Compound  Symmetry  Case  Method  Remark  Surface formation energy [J/m2]  measured
tetragonal Ga₂AlSb₃  I4̄m2, #119  (100)-oriented surface, 6.6 Å film  r2SCAN  -  0.61  -
Zn4S3Se  P3m1  (11-20) surface, 3.8 Å film  PBEsol  -  0.37  -
zinc-blende InP  F-43m  (110) surface, 12.5 Å film  LDA  doubtful: it includes the strain energy of another functional's geometry  0.82  surface energy 0.86 J/m² (single crystal, (110) face, indentation bend fracture)
bct In  -  (101)-oriented surface, 11.1 Å film  PET-OMat-S (machine-learned potential)  -  0.25  In (I4/mmm): mean surface energy 0.63 J/m² (generally measured just below melting point)